| Formula | Symmetry | Theory | Result |
|---|---|---|---|
| Na₃LiRuO₅ | P1̄ | r2SCAN | EFG tensor eigenvalue V_zz for Li 0.125 ×10²¹ V/m²; electric field gradient asymmetry η at the lithium nucleus 0.91; Li NQCC (absolute value) 0.121 MHz; highest pure quadrupole resonance frequency of lithium 0.069 MHz; EFG tensor eigenvalue V_zz for Ru 10.2 ×10²¹ V/m²; electric field gradient asymmetry η at the ruthenium nucleus 0.74 |
| Sc₃Sb₂Te | Immm | r2SCAN+rVV10 | lightness (L*) 68; a* 0.00; CIE b* -3; CIE 1976 a,b chroma 3 |